Calculated properties

formula, space group, case, method, remark, result
Ag2 Se1 Sn1 Te2, "Cmc21, no. 36", -, r²SCAN+rVV10, -, energy above the convex hull 58 meV/atom; cohesive energy per atom 3.07 eV/atom; crystallographic density Dx 5.97 g/cm³; formation energy with SOC -0.148 eV/atom
ordered Ba0.5Sr1.5Sn, "Pmc21, no. 26", -, DFT-r2SCAN, without LO-TO splitting, maximum zone-center phonon frequency (no LO-TO splitting) 134 1/cm
Mn1 Ni1 O6 Ti2, "R3, no. 146", temperature: 300 K, r²SCAN+U, -, lattice heat conductivity 9.0 W/(m·K); lattice thermal conductivity without isotope scattering 9.0 W/(m·K); κph with boundary scattering for 100 nm grains 5.4 W/(m·K); lattice component of thermal diffusivity 3.0 mm²/s; constant-volume volumetric heat capacity ρc_v 3.00 MJ/(m³ K); heat-capacity-weighted anharmonic linewidth (% of frequency) 2.3
Ba3 S1 Se2, "P-3m1, no. 164", conduction electrons, HSE06 + spin-orbit coupling, -, thermoelectric power at 300 K and a carrier density of 1e+18 cm⁻³ -496 μV K⁻¹; thermoelectric power at 300 K and a carrier density of 1e+19 cm⁻³ -300 μV K⁻¹; thermoelectric power at 300 K and a carrier density of 1e+20 cm⁻³ -125 μV K⁻¹; thermoelectric power at 300 K and a carrier density of 1e+21 cm⁻³ -33 μV K⁻¹